Simulation summary

Cd2SeTe (P3m1), (11-20) surface, 11.0 Å film by r²SCAN+D3(BJ) => ionization potential 5.66 eV
ordered Hf₀.₈Zr₀.₂C (Immm) by PBEsol => volume 12.3 Å³ per atom
ThCoSi3 (I4mm) by r²SCAN => density of states within about 0.4 eV of the Fermi level 0.329 states/eV per atom
AgYMg (P31m), neutral vacancy on the Y sublattice, 27-atom supercell, referenced to the pure elements by PBEsol => defect formation energy 2.40 eV
Sn3S5Se (P3m1), As substituting for S (site 5 of 5), 1 in 20 by PBE+D3(BJ) => substitution energy 2.01 eV
Mg₈TeS₃Se₄ (R3̄m) by mBJ => mean electron mass 0.33 electron masses
ordered Hf₀.₇₅Zr₀.₂₅O₂ (P4̄m2), Ta substituting for Hf (site 1 of 2), with 16.7% tantalum by LDA (remark: doubtful: the moment doesn't fit the electron count, so bands are partly filled on this k-mesh) => net spin moment of the cell 0.879 μB, largest spin moment on one atom 0.609 μB
ZnIr₂B₂ (I4/mmm) by HSE06 => calculated gap between filled and empty levels 0.000 eV